S replacing Al at the Σ7 (321) symmetric tilt boundary about [-111] in CsCl-type NiAl, replacing aluminum 0.5 Å from the grain-boundary plane, one solute atom for every 0.92 nm² by DFT-r2SCAN (remark: not checked against measurements) -> impurity segregation energy with respect to a substitutional lattice site in bulk NiAl (negative if bound) -1.18 eV